First-principles data

The (100) surface of NiBiTe (Pmn21) (11.9 Å film) was studied in rVV10, where its work function φ equals 4.7 eV.
Within r²SCAN, Sn4InTl3Ti4 (Cm) is found to have a ρ_calc of 8.954 g/cm3, an average nearest-neighbour interatomic distance of 2.920 Å, a unit-cell edge length a of 8.264 Å, a lattice parameter b of 8.237 Å, a c-axis lattice parameter of 7.870 Å and a lattice parameter β (conventional cell) of 105.1 °.